First-principles data

| Formula | System | Theory | Remark | Result |
|---|---|---|---|---|
| the gas-phase reaction CoCp2 → CoCp + Cp | - | r2SCAN-D4//PBE0-D3(BJ) | not checked against measurements; a ground state's spin is unsure | reaction enthalpy for bond cleavage at 298 K 388.4 kJ mol⁻¹ |
| gas-phase reaction ZrCp2Br2 → ZrCp2Br + Br | - | CCSD(T)//PBE0-D3(BJ) | not checked against measurements | reaction enthalpy for bond cleavage at 298 K 363.4 kJ mol⁻¹ |
| gas-phase reaction Hf(NMe2)3(OH) → Hf(NMe2)2(OH) + NMe2 | - | ωB97M-V//PBE0-D3(BJ) | not checked against measurements | reaction enthalpy for bond cleavage at 298 K 389.5 kJ mol⁻¹; G(products) − G(reactants) at 298 K and 1 bar 335 kJ mol⁻¹; G(products) − G(reactants) at 500 K and 1 bar 297 kJ mol⁻¹; G(products) − G(reactants) at 700 K and 1 bar 259 kJ mol⁻¹ |
| gas-phase reaction Ga(NEtMe) → Ga + NEtMe | - | ωB97M(2)//PBE0-D3(BJ) | not checked against measurements | reaction enthalpy for bond cleavage at 298 K 309.8 kJ mol⁻¹ |
| gas-phase reaction Li(nacnac) → Li + nacnac | nacnac: N,N'-dimethyl-2,4-pentanediiminato | ωB97M-V//PBE0-D3(BJ) | not checked against measurements | reaction enthalpy for bond cleavage at 298 K 397.8 kJ mol⁻¹; G(products) − G(reactants) at 298 K and 1 bar 353 kJ mol⁻¹; G(products) − G(reactants) at 500 K and 1 bar 323 kJ mol⁻¹; G(products) − G(reactants) at 700 K and 1 bar 294 kJ mol⁻¹ |
| the gas-phase reaction GeCpCl3 → GeCpCl2 + Cl | - | CCSD(T)//PBE0-D3(BJ) | - | reaction enthalpy for bond cleavage at 298 K 385.6 kJ mol⁻¹ |
| the gas-phase reaction BCl2(OH) → BCl(OH) + Cl | - | r2SCAN-D4//PBE0-D3(BJ) | not checked against measurements | reaction enthalpy for bond cleavage at 298 K 488.8 kJ mol⁻¹ |
| the gas-phase reaction ZrCpBr3 → ZrCpBr2 + Br | - | PBE0-D3(BJ) | not checked against measurements | reaction enthalpy for bond cleavage at 298 K 387.7 kJ mol⁻¹; reaction entropy ΔS_r (298 K, 1 bar) 160 J/(mol K) |
| gas-phase reaction Zn(triaz)2 → Zn(triaz) + triaz | triaz: 1,3-diisopropyltriazenido | ωB97M-V//PBE0-D3(BJ) | not checked against measurements | reaction enthalpy for bond cleavage at 298 K 365.2 kJ mol⁻¹; G(products) − G(reactants) at 298 K and 1 bar 299 kJ mol⁻¹; G(products) − G(reactants) at 500 K and 1 bar 251 kJ mol⁻¹; G(products) − G(reactants) at 700 K and 1 bar 203 kJ mol⁻¹ |
| gas-phase reaction BMe2(NMe2) → BMe2 + NMe2 | - | ωB97M(2)//PBE0-D3(BJ) | not checked against measurements | reaction enthalpy for bond cleavage at 298 K 524.4 kJ mol⁻¹ |
| gas-phase reaction PH2(NiPr2) → PH2 + NiPr2 | - | PBE0-D3(BJ) | not checked against measurements | reaction enthalpy for bond cleavage at 298 K 258.6 kJ mol⁻¹; reaction entropy ΔS_r (298 K, 1 bar) 178 J/(mol K) |
| gas-phase reaction Sb(iBu)3 → Sb(iBu)2 + iBu | - | CCSD(T)//PBE0-D3(BJ) | - | reaction enthalpy for bond cleavage at 298 K 242.0 kJ mol⁻¹ |